Formula & System & Functional & Remark & Potential energy (relative to the slab at rest and the projectile far away) [eV] \\
\hline
pristine monoclinic HfO2(-111) & one impact of a neutral 25 eV Ar atom, incident 75° off normal, on a line 1.67 Å from Hf 0.9 Å below the top and 1.94 Å from O 0.4 Å below the top, slab at 0 K, at peak force on the projectile & PBEsol on r2SCAN geometries & not checked against measurements; one trajectory, not a mean & 3.28 \\
(100)-oriented Si slab with a 2×1 reconstruction and every dimer atom singly terminated by F & one impact of a neutral 35 eV Ar atom, impinging along the normal 0.1 Å from the top atom (F), path 0.11 Å from F raised 1.5 Å above the top and 0.60 Å from Si at the top, 0 K substrate, snapshot at maximum force on the projectile & RPBE on r2SCAN geometries & not checked against measurements; one trajectory, not a mean & 16.27 \\
a-Si3N4 with F and NH after structural rearrangement & one impact of a neutral 35 eV Ar atom, normal incidence, aim point 0.1 Å from the highest-lying Si, line–atom distances 0.69 Å (F, 0.6 Å above top) and 0.10 Å (Si, 0.8 Å below top), 0 K slab, at the peak of the force on the projectile & r2SCAN+rVV10 on r2SCAN geometries & not checked against measurements; one trajectory, not a mean; a learned potential made the glass & 10.47 \\